First-principles data

When tetragonal diplatinum silicide in I4/mmm (-2% uniaxial strain along [001]) is calculated with DFT (r2SCAN), the density of states within about 0.2 eV of the Fermi level is 0.281 states/eV per atom, the mean Fermi velocity is 9.394 10⁵ m/s, the Drude plasma energy (mean over directions) is 7.175 eV, the Drude plasma energy (in the basal plane) is 6.147 eV, the Drude plasma energy (along c) is 8.879 eV and the resistivity times mean free path, ρλ (mean over directions) is 10.84 10⁻¹⁶ Ω m². We ran DFT-PBEsol on hexagonal NaAgF2 in P63/mmc and found that its volume is 13.2 Å³/atom.